{"formula": "SrGdAuSe3", "sg": "Cmcm, orthorhombic", "xc": "r2SCAN+rVV10 shifted to the HSE06 gap", "refractive index at long wavelengths": 2.74, "electronic permittivity": 7.51, "refractive index at 589 nm": 3.10, "birefringence at long wavelengths": 0.036, "birefringence at 589 nm": 0.104, "onset of direct absorption at 1 per μm [eV]": 2.16}
{"formula": "α-PbGe4O9", "xc": "r2SCAN shifted to the HSE06 gap + spin-orbit coupling", "refractive index at long wavelengths": 1.89, "electronic permittivity": 3.59, "refractive index at 589 nm": 1.93, "birefringence at long wavelengths": 0.040, "birefringence at 589 nm": 0.045, "Abbe number": 34, "measured": "PbGe4O9 (otjisumeite): refractive index = 1.92 (single crystal, at 589 nm, least principal value)"}
{"formula": "Hf3Sn2S8", "sg": "C2/m, monoclinic", "xc": "r2SCAN shifted to the HSE06 gap", "refractive index at long wavelengths": 2.95, "electronic permittivity": 8.69, "refractive index at 589 nm": 3.74, "birefringence at long wavelengths": 0.112, "birefringence at 589 nm": 0.430, "onset of direct absorption at 1 per μm [eV]": 1.79}
{"formula": "Cu2SiS3", "sg": "Imm2, orthorhombic", "xc": "r2SCAN shifted to the HSE06 gap", "refractive index at long wavelengths": 2.75, "electronic permittivity": 7.55, "refractive index at 589 nm": 3.05, "birefringence at long wavelengths": 0.038, "birefringence at 589 nm": 0.301, "onset of direct absorption at 1 per μm [eV]": 1.37}
{"formula": "C15H12BrNO2S", "sg": "P-1", "xc": "r2SCAN+rVV10 shifted to the HSE06 gap", "refractive index at long wavelengths": 1.92, "electronic permittivity": 3.68, "refractive index at 589 nm": 2.06, "birefringence at long wavelengths": 0.659, "birefringence at 589 nm": 0.924, "onset of direct absorption at 1 per μm [eV]": 2.97}
{"formula": "C28H20N2", "sg": "P-1, triclinic", "xc": "r2SCAN+rVV10 shifted to the HSE06 gap", "refractive index at long wavelengths": 2.04, "electronic permittivity": 4.16, "refractive index at 589 nm": 2.47, "birefringence at long wavelengths": 0.661, "birefringence at 589 nm": 1.498, "onset of direct absorption at 1 per μm [eV]": 2.29}
{"formula": "C8H20BiCuI5N", "sg": "P-1, triclinic", "xc": "r2SCAN shifted to the HSE06 gap + spin-orbit coupling", "refractive index at long wavelengths": 2.06, "electronic permittivity": 4.26, "refractive index at 589 nm": 2.29, "birefringence at long wavelengths": 0.095, "birefringence at 589 nm": 0.265, "onset of direct absorption at 1 per μm [eV]": 2.26}
{"formula": "Ca2InGaSe5", "sg": "Cmc2_1, orthorhombic", "xc": "r2SCAN+rVV10 shifted to the HSE06 gap", "refractive index at long wavelengths": 2.66, "electronic permittivity": 7.06, "refractive index at 589 nm": 2.95, "birefringence at long wavelengths": 0.126, "birefringence at 589 nm": 0.228, "onset of direct absorption at 1 per μm [eV]": 2.28}
{"formula": "SmAgS2", "sg": "P4_32_12, tetragonal", "xc": "r2SCAN shifted to the HSE06 gap", "refractive index at long wavelengths": 2.49, "electronic permittivity": 6.22, "refractive index at 589 nm": 2.67, "birefringence at long wavelengths": 0.031, "birefringence at 589 nm": 0.033, "Abbe number": 11}
{"formula": "ZrS3", "sg": "P2_1/m, monoclinic", "xc": "r2SCAN+rVV10 shifted to the HSE06 gap", "refractive index at long wavelengths": 2.72, "electronic permittivity": 7.41, "refractive index at 589 nm": 2.99, "birefringence at long wavelengths": 0.223, "birefringence at 589 nm": 0.376, "onset of direct absorption at 1 per μm [eV]": 2.35}
{"formula": "CsCdPdF6", "sg": "Imma, orthorhombic", "xc": "r2SCAN shifted to the HSE06 gap", "refractive index at long wavelengths": 1.81, "electronic permittivity": 3.28, "refractive index at 589 nm": 2.03, "birefringence at long wavelengths": 0.541, "birefringence at 589 nm": 0.987, "onset of direct absorption at 1 per μm [eV]": 2.61}
{"formula": "LuCuS2", "sg": "Pnma, orthorhombic", "xc": "r2SCAN shifted to the HSE06 gap", "refractive index at long wavelengths": 2.60, "electronic permittivity": 6.74, "refractive index at 589 nm": 2.78, "birefringence at long wavelengths": 0.115, "birefringence at 589 nm": 0.165, "Abbe number": 10}